{"compound": "α-cristobalite SiO₂(101) with 4.9 single silanols per nm², in which 1.2 OH per nm² have been replaced by Cl", "system": "1.63 nm² cell", "method": "RPBE//r2SCAN+rVV10", "shift of the vacuum level from the unmodified surface, relative to the potential deep in the slab [eV]": 0.14}
{"compound": "polar orthorhombic (Pca21) HfO2 with Ba on 3.12% of the cation sites and compensating vacancies on 1.56% of the O sites", "system": "(001) film at +2% biaxial strain, one quasi-random Hf31BaO63 cell, lowest unconstrained path found for polarization reversal in 32 formula units", "method": "LDA", "remark": "not checked against measurements; the path passes a structure below both polar states; its saddle is one of uniform reversal", "polarisation switching barrier [meV per formula unit]": 27.7}